Simulation summary

crystal  symmetry  case  theory  remark  magnetic moment per atom [μB per atom]
monoclinic V2ReS3Se3  Cm  fixed Mo2ReS3Se3 cell  r²SCAN+D3(BJ)  -  0.11
rhombohedral Ti3VCrN5  R3m  biaxial ε∥ = -1%, (0001) plane  HSE06  -  0.38
rhombohedral FeCoPt5  R3m  -  optPBE-vdW  -  0.87
tetragonal Pd6NiAg  P4/mmm  under uniaxial strain of -0.5% in the [001] direction  PBEsol  doubtful  0.16
orthorhombic CrSiO3  Pmma  fixed ZnSiO3 cell  r²SCAN+rVV10  -  0.80
monoclinic Fe2Pd3Ni3  Pm  biaxial ε∥ = +0.75%, (001) plane  LAK  -  1.17
orthorhombic AgFeSnSe4  Imma  biaxial ε∥ = +1%, (001) plane  PBEsol  -  0.14
tetragonal ZrMn2Zn3  P4/mmm  -  optB88-vdW  -  0.00
hexagonal Ni3In  P63/mmc  at 16 GPa  PBEsol  -  0.10
trigonal Co3Pd2Ge3  P3m1  -  HSE06  -  0.64
CoCu2  P-3m1  +3% biaxial strain in the (0001) plane  mBEEF  doubtful: the run may have ended in a false, metastable or unconverged electronic or spin state  0.57
orthorhombic Ni8FeCo  Cmmm  fixed Rh8FeCo cell  r2SCAN  -  1.13
GdAu2Ge2  I4/mmm  -  r2SCAN  -  1.41
L12 TiCo3  -  under uniaxial strain of +0.8% in the [111] direction  PBEsol  doubtful  0.69
tetragonal PrSeCl  P4/nmm  fixed PrTeCl cell  r2SCAN  -  0.67
tetragonal Fe5PtZnNi3  P4mm  -  PBEsol  -  1.48
tetragonal Sc3CoPt2  P4/mmm  (001) biaxial strain, ε∥ = +1.5%, ε⊥ = 0  LDA  doubtful  0.03
tetragonal FeCo8  I4/mmm  under uniaxial strain of -0.8% in the [100] direction  r2SCAN  -  1.89
tetragonal Sc2Ni9Ga  P4/mmm  biaxial ε∥ = -1.2%, (001) plane  r2SCAN  -  0.18
CoCrF6  R-3  -  SOGGA11  -  0.12
cubic TaCo  Pm-3m  -  MS2  not the ground state  0.90
Hf2TiIrO8  C2/m  -4.5% biaxial strain in the (001) plane, other dimensions held  r2SCAN  -  0.08
CoZn8  P-62m  -  PBEsol  -  0.04
tetragonal Ce2CuRuSi2  P-4m2  biaxial ε∥ = +1.5%, (001) plane  PBEsol+SOC  -  0.20